First-principles data

Compound & Space group & measured & Method & Result \\
\hline
Ce$_{2}$BiN$_{2}$ & I4/mmm & - & r²SCAN & volume 22 Å³ per atom \\
Pb$_{2}$MgO$_{2}$Cl$_{2}$ & I4/mmm & - & HSE & calculated least direct gap 3.60 eV; density 6.73 g/cm³; energy above competing phases 110 meV/atom \\
Re2TcC & P-6m2 & - & GGA-PBE & formation energy 0.0 eV per atom \\
rhombohedral CdSnO$_{3}$ & - & CdSnO3 (perovskite type, Pnma): density 7.615 g/cm³ (X-ray cell volume) & r2SCAN+U & density 7.13 g/cm³; energy above competing phases 1 meV/atom \\
GdNiGe$_{3}$ & Cmmm & - & r²SCAN & magnetic moment 0.0 μB per atom \\
BaB$_{2}$O$_{4}$ & P2$_{1}$2$_{1}$2$_{1}$ & - & r2SCAN, harmonic & lowest optical phonon at Γ (negative if imaginary) by r2SCAN 38 cm⁻¹; highest phonon at Γ without the LO shift by r2SCAN 1533 cm⁻¹; lowest phonon among the waves that double the cell (negative if imaginary) by r2SCAN 22 cm⁻¹; most imaginary phonon (negative, or 0 if there is none) by r2SCAN 0 cm⁻¹; top of the phonon spectrum by r2SCAN 1537 cm⁻¹; mean phonon frequency by r2SCAN 558 cm⁻¹ \\
A15 Cr$_{3}$Si & - & density 6.54 g/cm³ & GGA-PBE & density 6.65 g/cm³; energy above competing phases -138 meV/atom; cohesive energy 4.57 eV/atom; states at Fermi level 0.69 per eV per atom \\
Cs$_{3}$BaI$_{5}$ & R$\bar{3}$c & - & r²SCAN & magnetic moment 0.0 μB per atom \\